gaseous BMe2(SiMe3) (name: dimethyl(trimethylsilyl)borane) was studied in ωB97M-V//ωB97X-D3(BJ) (remark: more diffuse functions might bind the anion more; the ion is at best metastable), where its B 2p AO contribution to the excess-electron MO (optimized anion) equals 64 %, its H 1s AO contribution to the excess-electron MO (optimized anion) equals 13 %, its Si 3p AO contribution to the excess-electron MO (optimized anion) equals 7 %, its C 2p AO contribution to the excess-electron MO (optimized anion) equals 4 %, its contribution from outside the free atoms' occupied shells to the extra electron's orbital in the optimised anion equals 8 % and its rms radius of the anion orbital holding the extra electron after geometry relaxation equals 2.1 Å.